Computed values

## Nb2Ru (I4/mmm), (001) surface, 19.1 Å film
optB88-vdW results
calculated band gap: 0.00 eV